First-principles data

[r2SCAN+rVV10] pristine Cu(111), bis(hexafluoroacetylacetonato)copper adsorbed on a full inhibitor layer of aniline (bound by aniline → C6H6N* + ½ H2; 5.4 per nm²), less one molecule per cell,, 1.48 nm² periodic slab model (remark: crowded by its periodic images): shortest distance from the molecule's Cu to an inhibitor's H = 2.43 Å, height of the precursor's Cu above the undisturbed layer's top heavy atom = 3.2 Å, net Bader charge of the adsorbed molecule = -0.24 e
[r2SCAN+rVV10] bare TiN(100), bis(1-dimethylamino-2-propoxo)copper adsorbed on a full inhibitor layer of aniline (bound by aniline → C6H6N* + ½ H2; 4.5 per nm²), 1.78 nm² cell (remark: its electronic state is in doubt): shortest distance from the molecule's Cu to an inhibitor's H = 2.54 Å, height of the precursor's Cu above the undisturbed layer's top heavy atom = 3.4 Å, net Bader charge of the adsorbed molecule = 0.02 e